Simulation summary

Compound & System & Method & Remark & E$_{seg}$ from atomic layer 5 to atomic layer 2 (negative if favourable) [eV] \\
\hline
H-covered diamond(110) & neutral Al atom on C's site, 1.07 nm² cell & RPBE//r²SCAN+rVV10 & r2SCAN+rVV10 missed its lab check; includes a rearrangement of the surface & -1.47 \\